Within r2SCAN meta-GGA, GeNi2Sc6 in Immm is found to have a mean net atomic charge of Sc from Bader analysis of 1.14 e, a mean net atomic charge of Ni from Bader analysis of -2.24 e and a mean net atomic charge of Ge from Bader analysis of -2.35 e.
Within r2SCAN+rVV10, Y7FeBr12 in P-1 is found to have a mean net atomic charge of Y from Bader analysis of 1.71 e, a mean net atomic charge of Fe from Bader analysis of -2.86 e and a mean net atomic charge of Br from Bader analysis of -0.76 e.
Within r2SCAN meta-GGA, BeLi4N2 in R-3m is found to have a mean net atomic charge of Li from Bader analysis of 0.86 e, a mean net atomic charge of Be from Bader analysis of 1.62 e and a mean net atomic charge of N from Bader analysis of -2.53 e.
Within r2SCAN+U, K4CdNp3O12 in Im-3m is found to have a mean net atomic charge of K from Bader analysis of 0.86 e, a mean net atomic charge of Cd from Bader analysis of 1.40 e, a mean net atomic charge of Np from Bader analysis of 2.83 e and a mean net atomic charge of O from Bader analysis of -1.11 e.
Sc5RhZn4 in P4/mmm was studied in r2SCAN meta-GGA, where its mean net atomic charge of Sc from Bader analysis equals 1.48 e, its mean net atomic charge of Rh from Bader analysis equals -1.83 e and its mean net atomic charge of Zn from Bader analysis equals -1.39 e.
Rb5Te3 in I4/m was studied in r2SCAN+rVV10, where its mean net atomic charge of Rb from Bader analysis equals 0.75 e and its mean net atomic charge of Te from Bader analysis equals -1.26 e.
Within r2SCAN meta-GGA, IrNb2Ni2 in P4/mbm is found to have a mean net atomic charge of Nb from Bader analysis of 1.40 e, a mean net atomic charge of Ni from Bader analysis of -0.81 e and a mean net atomic charge of Ir from Bader analysis of -1.18 e.
Within r2SCAN meta-GGA, Ag3I6MnO18 in P-1 is found to have a mean net atomic charge of Ag from Bader analysis of 0.77 e, a mean net atomic charge of Mn from Bader analysis of 1.90 e, a mean net atomic charge of I from Bader analysis of 2.69 e and a mean net atomic charge of O from Bader analysis of -1.13 e.
Cu3Ga2Ni in C2/m was studied in r2SCAN meta-GGA, where its mean net atomic charge of Ni from Bader analysis equals -0.33 e, its mean net atomic charge of Cu from Bader analysis equals -0.04 e and its mean net atomic charge of Ga from Bader analysis equals 0.23 e.
Within r2SCAN meta-GGA, Ga6Mg4Pd7 in Im-3m is found to have a mean net atomic charge of Mg from Bader analysis of 1.61 e, a mean net atomic charge of Pd from Bader analysis of -1.00 e and a mean net atomic charge of Ga from Bader analysis of 0.09 e.
Br3Gd2N in P-1 was studied in r2SCAN+rVV10, where its mean net atomic charge of Gd from Bader analysis equals 1.94 e, its mean net atomic charge of N from Bader analysis equals -1.71 e and its mean net atomic charge of Br from Bader analysis equals -0.73 e.
Within r2SCAN meta-GGA, Hf7S12 in P-1 is found to have a mean net atomic charge of Hf from Bader analysis of 2.09 e and a mean net atomic charge of S from Bader analysis of -1.22 e.
Within r2SCAN meta-GGA, FrO3Pd2 in R-3m is found to have a mean net atomic charge of Fr from Bader analysis of 0.89 e, a mean net atomic charge of Pd from Bader analysis of 0.97 e and a mean net atomic charge of O from Bader analysis of -0.94 e.
AuHfInPd in F-43m was studied in r2SCAN meta-GGA, where its mean net atomic charge of Hf from Bader analysis equals 1.77 e, its mean net atomic charge of Pd from Bader analysis equals -0.98 e, its mean net atomic charge of Au from Bader analysis equals -1.24 e and its mean net atomic charge of In from Bader analysis equals 0.44 e.
BaGa2Mg in Pnma was studied in r2SCAN meta-GGA, where its mean net atomic charge of Ba from Bader analysis equals 1.20 e, its mean net atomic charge of Mg from Bader analysis equals 1.31 e and its mean net atomic charge of Ga from Bader analysis equals -1.26 e.
CoGd2I2Si in P3m1 was studied in r2SCAN+rVV10, where its mean net atomic charge of Gd from Bader analysis equals 1.61 e, its mean net atomic charge of Co from Bader analysis equals -0.99 e, its mean net atomic charge of Si from Bader analysis equals -0.91 e and its mean net atomic charge of I from Bader analysis equals -0.67 e.
LaRhPd4 in Cmmm was studied in r2SCAN meta-GGA, where its mean net atomic charge of La from Bader analysis equals 1.70 e, its mean net atomic charge of Rh from Bader analysis equals -0.29 e and its mean net atomic charge of Pd from Bader analysis equals -0.35 e.
Within r2SCAN meta-GGA, ordered Hf0.5Zr0.5Pt2Zn in P4/mmm is found to have a mean net atomic charge of Hf from Bader analysis of 1.87 e, a mean net atomic charge of Zr from Bader analysis of 1.80 e, a mean net atomic charge of Pt from Bader analysis of -1.08 e and a mean net atomic charge of Zn from Bader analysis of 0.32 e.
F5RuTl in C2/c was studied in r2SCAN meta-GGA, where its mean net atomic charge of Tl from Bader analysis equals 0.94 e, its mean net atomic charge of Ru from Bader analysis equals 2.21 e and its mean net atomic charge of F from Bader analysis equals -0.63 e.
Ni2O6SbSc in R3 was studied in r2SCAN+U, where its mean net atomic charge of Ni from Bader analysis equals 1.32 e, its mean net atomic charge of Sc from Bader analysis equals 2.14 e, its mean net atomic charge of Sb from Bader analysis equals 3.05 e and its mean net atomic charge of O from Bader analysis equals -1.30 e.
Within r2SCAN meta-GGA, Cu6Ga6La in Immm is found to have a mean net atomic charge of La from Bader analysis of 1.37 e, a mean net atomic charge of Cu from Bader analysis of -0.22 e and a mean net atomic charge of Ga from Bader analysis of -0.01 e.
C28H22N8O6 in P-1 was studied in r2SCAN+rVV10, where its mean net atomic charge of C from Bader analysis equals 0.44 e, its mean net atomic charge of H from Bader analysis equals 0.14 e, its mean net atomic charge of O from Bader analysis equals -1.22 e and its mean net atomic charge of N from Bader analysis equals -1.03 e.
Within r2SCAN meta-GGA, LiSr8 in I4/mmm is found to have a mean net atomic charge of Li from Bader analysis of 0.82 e and a mean net atomic charge of Sr from Bader analysis of 0.04 e.
Within r2SCAN meta-GGA, O6PdSr2Te in C2/m is found to have a mean net atomic charge of Sr from Bader analysis of 1.63 e, a mean net atomic charge of Pd from Bader analysis of 0.88 e, a mean net atomic charge of Te from Bader analysis of 3.37 e and a mean net atomic charge of O from Bader analysis of -1.25 e.
O6PuTlW in Imma was studied in r2SCAN+U, where its mean net atomic charge of Tl from Bader analysis equals 0.87 e, its mean net atomic charge of Pu from Bader analysis equals 2.70 e, its mean net atomic charge of W from Bader analysis equals 3.26 e and its mean net atomic charge of O from Bader analysis equals -1.14 e.
Within r2SCAN meta-GGA, HfZnZr in Fmmm is found to have a mean net atomic charge of Hf from Bader analysis of 0.42 e, a mean net atomic charge of Zr from Bader analysis of 0.79 e and a mean net atomic charge of Zn from Bader analysis of -1.21 e.
Cu2F8NaYb in I422 was studied in r2SCAN+U, where its mean net atomic charge of Na from Bader analysis equals 0.91 e, its mean net atomic charge of Yb from Bader analysis equals 2.36 e, its mean net atomic charge of Cu from Bader analysis equals 1.43 e and its mean net atomic charge of F from Bader analysis equals -0.77 e.
Within r2SCAN meta-GGA, LaMg9Rh3 in C2/m is found to have a mean net atomic charge of La from Bader analysis of 1.17 e, a mean net atomic charge of Mg from Bader analysis of 1.21 e and a mean net atomic charge of Rh from Bader analysis of -4.02 e.
Within r2SCAN meta-GGA, AsCa2HgP in Cmc2_1 is found to have a mean net atomic charge of Ca from Bader analysis of 1.44 e, a mean net atomic charge of Hg from Bader analysis of -0.19 e, a mean net atomic charge of As from Bader analysis of -1.39 e and a mean net atomic charge of P from Bader analysis of -1.31 e.
Within r2SCAN meta-GGA, B2MoSc in Pmc2_1 is found to have a mean net atomic charge of Sc from Bader analysis of 1.55 e, a mean net atomic charge of Mo from Bader analysis of 0.40 e and a mean net atomic charge of B from Bader analysis of -0.97 e.
Within r2SCAN meta-GGA, CaGePt3 in P4mm is found to have a mean net atomic charge of Ca from Bader analysis of 1.47 e, a mean net atomic charge of Pt from Bader analysis of -0.67 e and a mean net atomic charge of Ge from Bader analysis of 0.56 e.
C7H7CoNO6 in C2/c was studied in r2SCAN+rVV10, where its mean net atomic charge of N from Bader analysis equals -1.33 e, its mean net atomic charge of H from Bader analysis equals 0.42 e, its mean net atomic charge of Co from Bader analysis equals 1.42 e, its mean net atomic charge of C from Bader analysis equals 0.64 e and its mean net atomic charge of O from Bader analysis equals -1.25 e.